DFT results

crystal	case	functional	solution energy of Si on the N site [eV]	enthalpy of solution of Si substituting for N at the solubility limit [eV]	misfit volume of substitutional silicon on the nitrogen sublattice [Å3]
δ′-NbN	dilute solid solution of silicon	r²SCAN	4.09	4.97	12.0